Calculated properties

## α-quartz SiO₂ in P3₂21, interstitial F atom next to a S substitutional on O, charge state +1
DFT (r2SCAN) results
remark: such values missed their lab check
initial-state O 1s binding-energy shift from the perfect crystal (one atom 3.3 Å from the defect's centre, the lower in value of 2 sorts there): 0.75 eV
initial-state O 1s binding-energy shift from the perfect crystal (one atom 3.3 Å from the defect's centre, the higher in value of 2 sorts there): 1.26 eV
initial-state O 1s binding-energy shift from the perfect crystal (one atom 3.4 Å from the defect's centre, the lower in value of 2 sorts there): 0.72 eV
initial-state O 1s binding-energy shift from the perfect crystal (mean over 2 atoms 3.4 Å from the defect's centre, the higher in value of 2 sorts there): 1.39 eV